Calculated properties

scheelite-type NaSmW2O8 [I-4] by r²SCAN -> formation energy -2.74 eV/atom
Be2Si7S16 [I-42m] by HSE06 -> formation energy -0.79 eV/atom
Ag2ZnSnO4 [P2/c] by HSE06 -> formation energy -1.05 eV/atom
Sc2OS [P63/mmc] by r2SCAN+rVV10 -> formation energy -2.59 eV/atom
half-Heusler ZrCoAs by r²SCAN -> formation energy -0.89 eV/atom
Mg2CdCl6 [C2/m] by HSE06+D3 -> formation energy -1.85 eV/atom
LaIr2CdBi2 [P-4m2] by r2SCAN+rVV10 -> formation energy -0.26 eV/atom
Fe4Ni [I4/m] by OFR2 -> formation energy 0.01 eV/atom
B4CN2 [P42/mmc] by PBEsol -> formation energy -0.47 eV/atom
YCoGe2 [Cmcm] by r²SCAN -> formation energy -0.61 eV/atom
CaGe3Se4 [Pm] by B3LYP -> formation energy -0.70 eV/atom
Bi4PdTe3 [R3m] by r2SCAN+rVV10 -> formation energy -0.16 eV/atom